First-principles data

Crystal  Space group  Case  Method  Remark  Result
AgBS2  I-42d  (001) in-plane biaxial strain of -1%  PBEsol on HSE06 bands+SOC  -  electron mobility at 300 K (mean over directions) 288.3 cm²/(V s); electron mobility at 300 K (in the strained plane, on average) 273.6 cm²/(V s); electron mobility at 300 K (normal to the strained plane) 317.7 cm²/(V s); hole mobility at 300 K (mean over directions) 48.28 cm²/(V s); hole mobility at 300 K (in the strained plane, on average) 56.10 cm²/(V s); hole mobility at 300 K (normal to the strained plane) 32.65 cm²/(V s)
inverse Heusler Mn2RuSn  F-43m  -  DFT (LDA)  doubtful  volume 13.5 Å³/atom
TiRh2NiB  P4/mmm  -  hybrid DFT (HSE06)  -  energy of formation -0.58 eV/atom
Ti3N  R-3c  -  DFT (PBEsol)  -  phonon-limited resistivity at 300 K 69.4 μΩ cm